Simulation summary

Formula; Case; Functional; Remark; Result
amorphous Al2O3 surface bearing 7.2 OH groups per nm²; "reaction O-H* + Ru(tmm)(CO)3 → O-Ru(CO)3(tmm·H)* (Ru(tmm)(CO)3 = tricarbonyl(trimethylenemethane)ruthenium) at a full inhibitor layer of butylphosphonic acid (bound by BuPO3H2 + OH* → PC4H10O3* + H2O; 5.4 per nm²), 1.11 nm² cell"; ωB97M-V//r2SCAN+rVV10; "not checked against measurements; a structure isn't fully relaxed; from a constrained structure, not a true saddle; one patch of a glass that a learned potential made; the reference layer relaxed to a lower form; the slab has a lower form"; "ETS relative to the separated reactants 13.14 eV; ETS − EIS, with the adsorbed state as initial state (IS) 13.76 eV; ΔE‡ shift of the TS level by the inhibitor (inhibited − uninhibited, best site on each) 12.49 eV"
methylated amorphous SiO2 (a model of SiOCH), with 2.8 Si-CH3 and 1.4 OH per nm²; reaction O-H* + SiMe2Cl2 → O-SiMe2Cl* + HCl (SiMe2Cl2 = dichlorodimethylsilane), 1.45 nm² cell; ωB97M-V//r2SCAN+rVV10 with a CCSD(T) cluster correction; "r2SCAN+rVV10 missed its lab check on barriers; one patch of a glass that a learned potential made; the slab may have a lower form"; ETS relative to the separated reactants 0.55 eV
amorphous TiO2 with 4.1 OH per nm²; "reaction O-H* + Ru(tmm)(CO)3 → O-Ru(CO)3(tmm·H)* (Ru(tmm)(CO)3 = tricarbonyl(trimethylenemethane)ruthenium) at a full inhibitor layer of 3-hexyne (bound by hexyne + H* → C6H11*; 2.7 per nm²), less one molecule per cell,, 1.46 nm² cell"; rev-vdW-DF2//r2SCAN+rVV10; "not checked against measurements; one patch of a glass that a learned potential made"; "ETS relative to the separated reactants 0.62 eV; ETS − EIS, with the adsorbed state as initial state (IS) 1.19 eV; ΔE‡ shift of the TS level by the inhibitor (inhibited − uninhibited, best site on each) 0.27 eV; adsorbed-product state energy with respect to the isolated reactants -0.56 eV"
amorphous Si3N4 with 4.3×10¹⁴ cm⁻² NH2 and 4.3×10¹⁴ cm⁻² NH; "reaction [C4H10O3Si]H* + MoO2Cl2 → [C4H10O3Si]MoO2Cl* + HCl at a full inhibitor layer of butyltrihydroxysilane (bound by Si(nBu)(OH)3 + NH2* → SiC4H11O3* + NH3; 3.4 per nm²), 1.16 nm² cell"; rev-vdW-DF2//r2SCAN+rVV10; "not checked against measurements; an unconfirmed saddle; its edge-sharing tetrahedra may be unusually reactive; one patch of a glass that a learned potential made; the slab has a lower form"; "ETS relative to the separated reactants 0.27 eV; ETS − EIS, with the adsorbed state as initial state (IS) 0.60 eV"
amorphous WO3 with 4.1 OH/nm² (model of the native oxide on W); "reaction [C2H3O2]* + HfCl4 → Cl* + [C2H3O2]HfCl3 at a full inhibitor layer of acetic acid (bound by AcOH + OH* → C2H3O2* + H2O; 3.4 per nm²), 1.46 nm² cell"; ωB97M-V//r2SCAN+rVV10; "not checked against measurements; an unconfirmed saddle; one patch of a glass that a learned potential made"; "ETS relative to the separated reactants 0.34 eV; ETS − EIS, with the adsorbed state as initial state (IS) 1.90 eV"
clean W(110); "reaction HfCp(OMe)3 → C8H13HfO3* + H* (by C-H scission; HfCp(OMe)3 = (cyclopentadienyl)trimethoxohafnium) at a full inhibitor layer of aniline (bound by aniline → C6H6N* + ½ H2; 2.0 per nm²), less one molecule per cell,, 1.48 nm² cell"; r2SCAN+rVV10; not checked against measurements; "ETS relative to the separated reactants -2.42 eV; ETS − EIS, with the adsorbed state as initial state (IS) 0.66 eV; ΔE‡ shift of the TS level by the inhibitor (inhibited − uninhibited, best site on each) 0.88 eV; adsorbed-product state energy with respect to the isolated reactants -3.55 eV"
amorphous HfO2 surface bearing 6.7 OH groups per nm²; "reaction O-H* + MoO2Cl2 → O-MoO2Cl* + HCl at a full inhibitor layer of butanethiol (bound by BuSH + OH* → C4H9S* + H2O; 3.3 per nm²), less one molecule per cell,, 1.19 nm² cell"; rev-vdW-DF2//r2SCAN+rVV10; "not checked against measurements; one patch of a glass that a learned potential made"; "ETS relative to the separated reactants -0.46 eV; ETS − EIS, with the adsorbed state as initial state (IS) 0.53 eV; ΔE‡ shift of the TS level by the inhibitor (inhibited − uninhibited, best site on each) 0.34 eV; adsorbed-product state energy with respect to the isolated reactants -0.75 eV; E(separated products) − E(separated reactants) -0.37 eV"
clean Ru(0001); "reaction Hf(OtBu)4 → Hf(OtBu)3* + OtBu* (Hf(OtBu)4 = tetrakis(tert-butoxo)hafnium) at a full inhibitor layer of 3-hexyne (bound by hexyne → C6H9* + ½ H2; 3.2 per nm²), less one molecule per cell,, 1.57 nm² cell"; rev-vdW-DF2//r2SCAN+rVV10; "not checked against measurements; from a constrained structure, not a true saddle; the inhibitors move aside, over an unknown barrier"; "ETS relative to the separated reactants 2.74 eV; ETS − EIS, with the adsorbed state as initial state (IS) 3.47 eV; ΔE‡ shift of the TS level by the inhibitor (inhibited − uninhibited, best site on each) 4.40 eV"
Ge(100)-(2×1) surface with every surface dimer terminated by one Cl per atom; "etch step (*Ge)2GeCl2 + Cl(g) → (*Ge)GeCl3 + *Ge• (Cl• breaking the Ge-Ge back bond; once the site has reacted with 1 Cl2), 1.28 nm² cell"; RPBE//r2SCAN+rVV10; "r2SCAN+rVV10 missed its lab check on barriers; includes the strain of a crowded layer; semilocal DFT tends to lower or remove radicals' barriers; the path was followed in a higher electronic state; without the halogen atom's spin-orbit coupling"; transition state energy with respect to the separated reactants 0.26 eV
hydroxylated monoclinic ZrO2(-111) with 4.5 bridging OH nm⁻²; "reaction [C5H7O2]* + Ru(tmm)(CO)3 → [C5H7O2]Ru(tmm)(CO)2* + CO (Ru(tmm)(CO)3 = tricarbonyl(trimethylenemethane)ruthenium) at a full inhibitor layer of acetylacetone (enol) (bound by Hacac + OH* → C5H7O2* + H2O; 3.0 per nm²), less one molecule per cell,, 1.33 nm² cell"; HSE06-D3(BJ)//r2SCAN+rVV10; "not checked against measurements; from a constrained structure, not a true saddle; the reference layer relaxed to a lower form"; "ETS relative to the separated reactants 1.67 eV; ETS − EIS, with the adsorbed state as initial state (IS) 2.34 eV"
clean Mo(110); "reaction [C4H10N]* + MoO2Cl2 → Cl* + [C4H10N]MoO2Cl* at a full inhibitor layer of butylamine (bound by BuNH2 → C4H10N* + ½ H2; 5.9 per nm²), 1.54 nm² cell"; rev-vdW-DF2//r2SCAN+rVV10; "not checked against measurements; the top may be a constrained point on the way into the layer"; ETS relative to the separated reactants 2.06 eV
clean TiN(100); "reaction MoCp2H2 → MoH2(C5H5)* + C5H5* (MoCp2H2 = bis(cyclopentadienyl)dihydridomolybdenum) at a full inhibitor layer of butanethiol (bound by BuSH → C4H9S* + ½ H2; 5.6 per nm²), less one molecule per cell,, 1.78 nm² cell"; optB88-vdW//r2SCAN+rVV10; "not checked against measurements; from a constrained structure, not a true saddle; the inhibitors move aside, over an unknown barrier; the reference layer relaxed to a lower form"; "ETS relative to the separated reactants 2.88 eV; ETS − EIS, with the adsorbed state as initial state (IS) 3.55 eV; ΔE‡ shift of the TS level by the inhibitor (inhibited − uninhibited, best site on each) 4.83 eV"
silicon-rich amorphous SiN:H network in which H makes up 13% of the atoms (Si52N56H16 cell); reaction Si-H + HF → Si-F + H2 of one molecule with one Si-H bond, at one 1.49 Å bond picked for a low transition state, with the attacked Si bonded to 1 H, 2 N and 1 Si, and the leaving H to 1 Si; PBE0-D3(BJ) on r2SCAN+rVV10 geometries; "barely checked against measurements; the glass is a bond-switching model; probably about 0.2 eV too low, to judge by coupled cluster on molecules"; "energy of the activated complex relative to the free gas and the bare glass 0.66 eV; energy barrier relative to the most stable pre-reaction complex at the bond 1.21 eV"
clean Cu(111); "reaction Hf(NMe2)4 → C8H23HfN4* + H* (by C-H scission; Hf(NMe2)4 = tetrakis(dimethylamido)hafnium) at a full inhibitor layer of hexanethiol (bound by HexSH → C6H13S* + ½ H2; 6.1 per nm²), 1.48 nm² cell"; rev-vdW-DF2//r2SCAN+rVV10; "not checked against measurements; a surface atom is drawn up, over an unknown barrier; an inhibitor lifts off the surface, over an unknown barrier; from a constrained structure, not a true saddle; includes a rearrangement of the surface"; "ETS relative to the separated reactants 3.32 eV; ETS − EIS, with the adsorbed state as initial state (IS) 3.71 eV"
clean Pt(111); "reaction Hf(NMe2)4 → C8H23HfN4* + H* (by C-H scission; Hf(NMe2)4 = tetrakis(dimethylamido)hafnium) at a full inhibitor layer of trimethoxy(propyl)silane (bound by Si(nPr)(OMe)3 → SiC6H15O3* + ½ H2; 1.8 per nm²), less one molecule per cell,, 1.67 nm² cell"; r2SCAN+rVV10; not checked against measurements; "ETS relative to the separated reactants -2.63 eV; ETS − EIS, with the adsorbed state as initial state (IS) 0.88 eV; ΔE‡ shift of the TS level by the inhibitor (inhibited − uninhibited, best site on each) 0.89 eV; adsorbed-product state energy with respect to the isolated reactants -3.51 eV"
amorphous SiOₓ with x = 1.75 (modelled as Si40O70); reaction Si-O + NH3 → Si-NH2 + H-O of one molecule with one Si-O bond, lowest found in a search over such bonds; PBE0-D3(BJ) on r2SCAN+rVV10 geometries; "barely checked against measurements; the glass is a bond-switching model; probably about 0.2 eV too low, to judge by coupled cluster on molecules"; energy of the activated complex relative to the free gas and the bare glass 0.40 eV
clean C54-TiSi2(001) surface; "reaction Hf(NMe2)4 → C8H23HfN4* + H* (by C-H scission; Hf(NMe2)4 = tetrakis(dimethylamido)hafnium) at a full inhibitor layer of butanethiol (bound by BuSH → C4H9S* + H*; 5.1 per nm²), less one molecule per cell,, 1.57 nm² cell"; r2SCAN+rVV10; "not checked against measurements; an unconfirmed saddle; the slab has a lower form"; "ETS relative to the separated reactants 1.48 eV; ETS − EIS, with the adsorbed state as initial state (IS) 2.17 eV; ΔE‡ shift of the TS level by the inhibitor (inhibited − uninhibited, best site on each) 3.94 eV"
organosilicate glass (SiCOH) with CH2 as a quarter of its bridges (modelled as Si32C16O48H32); reaction Si-O + HCl → Si-Cl + H-O of one molecule with one Si-O bond, at one 1.63 Å bond picked for a low transition state, with the attacked Si bonded to 3 O and 1 C, and the leaving O to 2 Si at an angle of 130° to the bond; rev-vdW-DF2 on r2SCAN+rVV10 geometries; "barely checked against measurements; the glass is a bond-switching model; probably about 0.2 eV too low, to judge by coupled cluster on molecules; the attacked bond doesn't fully break"; "energy of the activated complex relative to the free gas and the bare glass 0.78 eV; energy barrier relative to the most stable pre-reaction complex at the bond 1.26 eV"
borophosphosilicate glass with three B and two P to 14 Si (modelled as Si28B6P4O75); reaction P=O + H2O → P(OH)-OH of one molecule with one P=O bond, at one 1.45 Å bond picked for a low transition state, with the attacked P bonded to 4 O, and the double bond's O to 1 P; r2SCAN on r2SCAN+rVV10 geometries; "barely checked against measurements; the glass is a bond-switching model; other bonds change too; probably about 0.2 eV too low, to judge by coupled cluster on molecules; the highest of 2 saddles; a higher saddle may lie on the way"; energy of the activated complex relative to the free gas and the bare glass 0.82 eV